At the r²SCAN level, O incorporated on the P sublattice in indium phosphide (InP) (total magnetic moment 0 μB for q = +1 and 1 μB for q = 0) (remark: such values missed their lab check) shows an emission linewidth at 0 K for hole capture by the 0 charge state of 0.12 eV.

According to HSE06, O_i in a-In-Zn-O (In:Zn = 1:5) (at a site where it rests at charge 0 as a peroxide ion, with O bonded to In at 2.19 Å, Zn at 2.32 Å, and O bonded to Zn at 1.99 Å, Zn at 2.02 Å, In at 2.34 Å) (remark: a learned potential made the glass; not checked against measurements, and a related check on crystals missed; a single hole may be bound too weakly; one site in one model) has a (−1/−2) defect level below the bottom of the conduction band of 1.08 eV and a (−1/−2) defect level above the top of the valence band of 0.96 eV.

According to B2GP-PLYP-D3(BJ)//ωB97X-D3(BJ), the gas-phase electron-impact dissociative ionization Ge(SH) + e⁻ → SH⁺ + Ge + 2e⁻ (remark: not checked against measurements; an atom's spin-orbit lowering may be too small) has a reaction threshold energy from thermochemistry at 0 K of 13.61 eV.

According to rev-vdW-DF2, 3R-stacked bilayer WS₂ (AbA BcB) (anion sites in capitals, lowest plane first, at a biaxial strain of -4%) (remark: not checked against measurements; sensitive to the choice of valence shells) has a vdW gap d_vdW (atomic plane to atomic plane) of 3.101 Å.

At the r2SCAN ΔSCF on r2SCAN+rVV10 geometries level, a surface Ru atom (bonded to 6 Al and 4 Ru, and to 3 C of the adsorbate; 0.3 Å above the adsorbate-free surface's top heavy atom) beside reacted thiophene (rearranged) on bare RuAl (110) substrate (coverage = 1.00/nm2) (remark: its lab check passed, but had no case like this; its calibration, in a metal, may not carry over; other products may be lower) shows a BE(Ru 3d5/2) relative to the Fermi edge with single-line experimental calibration of 279.23 eV.

According to r2SCAN+rVV10, the ligand transfer F* + HCl → Cl* + HF, which hands Cl to a top Al atom (originally bonded to 3 O and 3 F) on fluorine-passivated α-Al₂O₃(0001) with 15.3 fluorine atoms per nm² (periodic surface cell, 1.37 nm² in area) (remark: this method missed its lab check on barriers; a lower path may exist) has an intrinsic activation energy (relative to the adsorbed reactant) of 3.32 eV, a transition-state energy vs. reactants at infinite separation of 3.17 eV, an Ea,rev (from the adsorbed products) of 2.17 eV and an overall barrier height with desorption, max(Ej − Ei) for state j after state i of 3.32 eV.

At the optB88-vdW//rev-vdW-DF2 level, the reaction H2* → 2 H* on Rh(111) (remark: the same calculation in rev-vdW-DF2 missed its lab check; it probably has a faster way to split) shows an activation energy from the adsorbed reactant of 0.04 eV and a transition-state level on the energy profile, with the gas-phase reactant as zero of -0.35 eV.

At the r²SCAN level, an In atom (bonded to 5 O; 3.23 Å from the defect) at an O vacancy holding one H (charge -1; as H on metal; the missing O was bonded to 2 In and 1 Zn; nearest metals Ga at 1.1 Å, Zn at 1.8 Å, Zn at 2.0 Å, In at 3.3 Å and Zn at 3.4 Å) in amorphous In-Ga-Zn oxide (In:Ga:Zn = 3:1:1) (remark: such values missed their lab check, which had only other elements; a learned potential made the glass; it may ionize in a larger cell; metals trap two of the electrons, and in HSE06 such forms are almost never as stable as charge +1) shows a ¹¹⁵In nuclear quadrupole coupling constant (C_Q) of 173 MHz and an asymmetry parameter η of the electric field gradient tensor of 0.87.

At the r2SCAN-D4/SMD//B3LYP-D4 level, acid hydrolysis of the Si–N bond in the silicon nitride cluster model Si(NH₂)₂F-N(SiH₃)₂ by H₃O⁺ in aqueous solution (associative attack at 1 molar etchant, with 3 more water molecules included explicitly) (remark: this method missed its lab check; in ωB97M-V/SMD it lies below a neighboring minimum, so is no barrier from that side) shows a G_rel of the 3rd TS (2 H transfers, T = 25 °C, separated reactants as reference) of -16.1 kJ/mol.

At the transition-state theory on r2SCAN+rVV10 (no better than guessing on published processes) level, the initial uptake of AlCl3 after the inhibitor (dimethylamino)trimethylsilane (100 Pa; a layer with a one-molecule gap in each cell wherever it stays, which leaves SiOCH with none) on bare Cu(111) versus methylated amorphous SiO₂ (a model of SiOCH), with 2.8 Si-CH₃ and 1.4 OH per nm² (10 Pa precursor partial pressure) (remark: this method missed its lab check on sticking probabilities; first steps on ideal surfaces, not a film's selectivity; one patch of a glass that a learned potential made; the slab may have a lower form; this approach missed its lab check on selectivity; uptake on Cu(111) may be too high) shows a log10 of the uptake selectivity for Cu(111) over SiOCH (ratio of rates) at 150 °C of 0.0.

At the transition-state theory on PBE0-D3(BJ) level, the gas-phase reaction Ta(NtBu)(NEt2)3 + H2 → Ta(NtBu)H(NEt2)2 + HNEt2 (remark: not checked against measurements) shows a log10(k_obs/s⁻¹) under pseudo-first-order conditions, 100 Pa co-reactant, 200 °C of -7.6, a log10(k_obs/s⁻¹) under pseudo-first-order conditions, 100 Pa co-reactant, 300 °C of -5.7 and a log10(k_obs/s⁻¹) under pseudo-first-order conditions, 100 Pa co-reactant, 400 °C of -4.3.

According to ωB97M-V//ωB97X-D3(BJ), the gas-phase dissociation Ta(NH2) → Ta + NH2 (remark: not checked against measurements; an atom's spin-orbit lowering may be too small) has a bond dissociation energy at 0 K of 3.85 eV.